Simulation summary

compound & space group & theory & remark & result \\
\hline
magnesium zinc nitride (MgZn2N2) & P-3m1 & r2SCAN & - & calculated density 5.60 g/cm^3; E_compound − E_competing phases 30 meV/atom; E_coh 3.17 eV atom⁻¹ \\
Y-Mg compound YMg9 & R-3m & r2SCAN & the magnetic order is undecided & net magnetic moment μ 0.01 μB per atom \\